Simulation summary

| formula | space group | theory | remark | result |
|---|---|---|---|---|
| Cu2Te4W | I-42m, tetragonal | r2SCAN + SOC | The undoped crystal's own electrons and holes change the coefficient by 10 μV/K or more up to 10¹⁸ per cm³ at 600 K and up to 10¹⁹ at 900 K, and the second set's often at heavier doping and lower temperature too. Those values hang on the gap, and on giving electrons and holes the same relaxation time. r2SCAN usually makes a gap too narrow. HSE06 gives these bands a gap of 0.95 eV | undoped carriers of each sign (300 K) 1.2e+14 per cm³; undoped carriers of each sign (600 K) 2.5e+17 per cm³; undoped carriers of each sign (900 K) 4.8e+18 per cm³ |
| chalcopyrite copper indium disulfide | I-42d, tetragonal | r²SCAN | - | largest shear thickness coupling k2 1.6 %; largest clamped film e31f 0.31 C/m²; largest harvesting figure 0.9 GPa |